Simulation summary

When CScZr in #59 is calculated with r2SCAN, the G-modulus is 73 GPa and the Young's modulus is 180 GPa.